Simulation summary

NbTi5C3N3 [P3m1]
functional: PBEsol
density of states N(E) averaged over approximately EF ± 0.4 eV: 0.334 states/eV per atom

Be2Cr [P63/mmc], -2.4% biaxial strain in the (10-10) plane, other dimensions held
functional: RPBE
remark: doubtful
density of states N(E) averaged over approximately EF ± 0.4 eV: 0.362 states/eV per atom

MgP2W2O10 [P1]
functional: r2SCAN
density of states N(E) averaged over approximately EF ± 0.4 eV: 0.526 states/eV per atom

Hg2Sr2CTe [P-6]
functional: PBEsol
density of states N(E) averaged over approximately EF ± 0.4 eV: 0.292 states/eV per atom

ordered Zr0.5Ti4.5Ge3 [Amm2], (010)-plane biaxial strain: +0.8%
functional: PBEsol
density of states N(E) averaged over approximately EF ± 0.4 eV: 0.737 states/eV per atom
strain-induced change in total energy: 1.180 meV per atom
mean biaxial stress (tension positive): 2.078 GPa

PbSi2Ge3 [C222]
functional: PW91
density of states N(E) averaged over approximately EF ± 0.4 eV: 0.084 states/eV per atom

CrVW2N4 [Pmm2], [100] axis strained uniaxially by +1%
functional: PBE
density of states N(E) averaged over approximately EF ± 0.4 eV: 0.553 states/eV per atom
strain-induced change in total energy: 1.421 meV per atom
uniaxial tensile stress (negative in compression): 4.801 GPa

Ta2RuTiPb4O12 [I4/mmm]
functional: PBEsol
density of states N(E) averaged over approximately EF ± 0.4 eV: 0.092 states/eV per atom

Nb2WMoS8 [Cm], -1.5% uniaxial strain along [001]
functional: PBE+D3(BJ)
remark: doubtful
density of states N(E) averaged over approximately EF ± 0.4 eV: 0.441 states/eV per atom

InB2P3 [Cmcm]
functional: rev-vdW-DF2
remark: doubtful
density of states N(E) averaged over approximately EF ± 0.4 eV: 0.267 states/eV per atom

Al4Ag3Ti7 [P4mm], in the Ti7Cu3Al4 lattice
functional: LDA
density of states N(E) averaged over approximately EF ± 0.4 eV: 0.948 states/eV per atom

CoPd3Cu2Sn6 [P-3m1], on the lattice of CoAu3Cu2Sn6
functional: PBEsol
density of states N(E) averaged over approximately EF ± 0.4 eV: 0.546 states/eV per atom

Al5Ta [P6_322]
functional: RPBE
remark: doubtful
density of states N(E) averaged over approximately EF ± 0.4 eV: 0.475 states/eV per atom

Ni2ScLiO4 [P4/mmm]
functional: PBE
density of states N(E) averaged over approximately EF ± 0.4 eV: 0.387 states/eV per atom

4Hb-tantalum disulphide [P6_3/mmc]
functional: PBEsol
density of states N(E) averaged over approximately EF ± 0.4 eV: 0.505 states/eV per atom

WZr2SnTe8 [P3m1]
functional: LDA
density of states N(E) averaged over approximately EF ± 0.4 eV: 0.557 states/eV per atom

In [R-3m]
functional: r2SCAN
remark: doubtful
density of states N(E) averaged over approximately EF ± 0.4 eV: 0.394 states/eV per atom

MnPdO2 [P4/mmm]
functional: WC
density of states N(E) averaged over approximately EF ± 0.4 eV: 0.444 states/eV per atom
maximum local spin moment: 4.271 μ_B

NiCo2RuSi8 [Cm], [001], [010] shear strain component = +4.5%
functional: PBEsol
density of states N(E) averaged over approximately EF ± 0.4 eV: 0.351 states/eV per atom
shearing stress (τ): 2.839 GPa

Sb (elemental antimony) [P6/mmm], at 1 GPa
functional: LDA (VWN)
density of states N(E) averaged over approximately EF ± 0.4 eV: 0.579 states/eV per atom

GaW4S8 [F-43m]
functional: PBE
remark: doubtful: the average over energy may be far from the value at the Fermi level itself, and can even change the other way
density of states N(E) averaged over approximately EF ± 0.4 eV: 0.375 states/eV per atom

Fe5CoTe6 [P-3m1]
functional: PBEsol
density of states N(E) averaged over approximately EF ± 0.4 eV: 1.040 states/eV per atom
spin polarization near the Fermi level: -35.92 %
maximum local spin moment: 1.902 μ_B

Mn5C2 [C2/c], (001)-plane biaxial strain: -3%
functional: PBEsol
density of states N(E) averaged over approximately EF ± 0.4 eV: 1.133 states/eV per atom
strain-induced change in total energy: 28.42 meV per atom
mean biaxial stress (tension positive): -15.46 GPa

Hf2TaC2Si [P3m1], in the TaTi2C2Si lattice
functional: rev-vdW-DF2
density of states N(E) averaged over approximately EF ± 0.4 eV: 0.284 states/eV per atom